Computed values

Task: estimate the PBEsol result for InB2P2Sb (P3m1).
Answer: ΘD (elastic) 389.1 K

Task: estimate the r2SCAN result for Sc4CSeS2 (P-1) (-2.4% biaxial strain in the (001) plane).
Answer: atomic volume 16.6 Å³/atom